Calculated properties

Ge1 O2 Sr2 Te2 (C2/m) | MACE-MPA-0 (machine-learned potential) | softest optical mode frequency at q = 0 (negative if unstable): -131.4 1/cm
cubic BaTiO₃ (Pm-3m) | r2SCAN | softest optical mode frequency at q = 0 (negative if unstable): -225.5 1/cm | average ε∞: 6.043 | orientationally averaged refractive index in the long-wavelength limit: 2.458 | extraordinary minus ordinary refractive index: 0.000 [experimental value: refractive index 2.4 (cubic perovskite, single crystal, paraelectric phase); BaTiO3 (P4mm): electronic permittivity 5.8 (from n squared); BaTiO3 (phase not stated): size of the birefringence 0.061 (single crystal, at 546 nm, melt-grown, ferroelectric phase)]
P1 Rb1 Tl1 (C2/m) | PBEsol | softest optical mode frequency at q = 0 (negative if unstable): 59.46 1/cm
Co3 Ti2 Zn1 (R-3m) | SevenNet-l3i5 (machine-learned potential) | softest optical mode frequency at q = 0 (negative if unstable): -25.13 1/cm
Al2 Ba1 Ca2 Cu2 (R-3m) | MACE-MPA-0 (machine-learned potential) (remark: doubtful: it relaxed to a cell whose proportions differ from the given one's by over 8%) | softest optical mode frequency at q = 0 (negative if unstable): 61.60 1/cm
Cd4 Hg1 S4 Te1 (Imm2) | PBEsol | softest optical mode frequency at q = 0 (negative if unstable): 28.30 1/cm
Ca5PdAg4 (P4/mmm) | LDA | softest optical mode frequency at q = 0 (negative if unstable): 46.30 1/cm
Am1 Br1 O1, sheet, biaxial strain ε∥ = +2.25% | PBEsol | softest optical mode frequency at q = 0 (negative if unstable): 61.75 1/cm